Computed values

At the HSE06 on r²SCAN geometries level, an O atom (neighbours Ga at 1.84 Å (which has 4 O), Zn at 1.86 Å (4 O), In at 2.21 Å (6 O); 2.34 Å from the defect) at an O vacancy holding one H (charge +1; as H on metal; the missing O was bonded to 1 In and 2 Ga; nearest metals Ga at 1.9 Å, Ga at 2.1 Å, In at 2.3 Å, Zn at 2.8 Å and Zn at 3.1 Å) in amorphous InGaZnO4 (remark: such values missed their lab check; a learned potential made the glass; includes a lasting rearrangement of the glass) shows a ¹⁷O NMR quadrupolar coupling parameter C_Q of 4.90 MHz and an asymmetry parameter η of the electric field gradient tensor of 0.18. According to r²SCAN, an O atom (bonded to 3 In; 3.53 Å from the defect) at interstitial H (charge +1; as a hydroxyl; nearest metals Ga at 2.4 Å, In at 2.6 Å, In at 2.9 Å, In at 2.9 Å and In at 3.1 Å) in amorphous In-Ga-Zn oxide (In:Ga:Zn = 3:2:1) (remark: such values missed their lab check; a learned potential made the glass; includes a lasting rearrangement of the glass) has a ¹⁷O NMR quadrupolar coupling parameter C_Q of 4.95 MHz and an asymmetry parameter η of the electric field gradient tensor of 0.16.